O adatom on Ru(101̄0), 1.4 O atoms per nm², energetically preferred site / rev-vdW-DF2 / largest displacement of a host atom: 0.06 Å / strain energy of the host lattice: 0.08 eV
polar orthorhombic (Pca21) Hf0.5Zr0.5O2 with Ti on 9.38% of the cation sites, stress-free, one quasi-random Zr15Hf14Ti3O64 cell / LDA (remark: not checked against measurements) / lattice constant a: 5.184 Å / lattice constant b: 4.965 Å / lattice constant c: 4.993 Å